{"formula": "TaNb2TiC4", "sg": "P2/m, no. 10", "xc": "DFT (LDA)", "remark": "doubtful: it includes the strain energy of another functional's geometry", "ΔHf [eV atom⁻¹]": -0.79}
{"formula": "Fe2Ag3Na11O9", "sg": "P3, no. 143", "xc": "PBE+U", "ΔHf [eV atom⁻¹]": -1.30}